When cubic Al₂Ti₂O₇ [Fd-3m] is calculated with DFT (LDA) (remark: doubtful: it includes the strain energy of another functional's geometry), the formation energy per atom is -2.97 eV atom⁻¹.
We ran PET-MAD-S 1.6 (machine-learned potential) on Mg6SnSiNF [F-43m] and found that its formation energy per atom is -0.80 eV atom⁻¹.